Computed values

When InPS4 (#112) is calculated with r2SCAN with spin–orbit coupling, the valence-band spin splitting is 0.00 meV and the conduction-band spin splitting is 0.00 meV. We ran r2SCAN with spin–orbit coupling on CaZn3C4O12 (#155) and found that its valence-band spin splitting is 0.00 meV and its conduction-band spin splitting is 0.00 meV.